Simulation summary

- wurtzite GaN [P6₃mc], pair made of an interstitial beryllium atom and a calcium-for-gallium substitution, q = +1: r²SCAN average Bader charge of 2 N atoms 3.5 Å from the defect center -1.67 e, average Bader charge of 2 Ga atoms 3.8 Å from the defect center 1.59 e, Bader charge of one Ga atom 3.9 Å from the defect center 1.56 e, Bader charge of one N atom 4.5 Å from the defect center -1.61 e
- (0001) surface of β-Si₃N₄ with NH₂ and NH coverages of 6.0 and 6.0 nm⁻², surface N atom (bonded to H and Si, and to Si of the adsorbate; accepting an H bond from N, donating an H bond to N; level with the adsorbate-free surface's top heavy atom) beside the adsorbed product of the step N-SiH(NMe2)2* + H → N-SiH(NMe2)* + HNMe2 (earlier: SiH(NMe2)3 binds at N-H and loses NMe2 as HNMe2), areal coverage of 0.67 per square nanometer: r2SCAN on r2SCAN+rVV10 geometries (remark: the product may have lower forms) Bader charge on N in the ground state -2.02 e, net Bader charge of the core-ionized nitrogen atom, core-hole charge included -1.62 e
- clean m-HfO₂(001), N atom (in H7NSi3; bonded to 3 Si) of reacted trisilylamine (split into H8NSi3 (on Hf and O) and H (on Hf)), areal coverage of 0.95 per square nanometer: r2SCAN on r2SCAN+rVV10 geometries (remark: the surface is metastable, as it has a lower form; other products may be lower) Bader charge on N in the ground state -2.29 e, net Bader charge of the core-ionized nitrogen atom, core-hole charge included -1.73 e, increase in the adsorbate's Bader electron population with the core hole (an overestimate of the charge transfer) 0.22
- wurtzite AlN, pair made of an yttrium-for-aluminum substitution and a lithium-for-aluminum substitution, q = -2: r²SCAN Bader charge of one N atom 1.4 Å from the defect center -2.19 e, Bader charge of one N atom 2.0 Å from the defect center -2.35 e, average Bader charge of 4 Al atoms 2.8 Å from the defect center 2.39 e, average Bader charge of 2 N atoms 2.8 Å from the defect center -2.29 e, average Bader charge of 2 N atoms 3.0 Å from the defect center -2.35 e, Bader charge of one N atom 3.6 Å from the defect center -2.31 e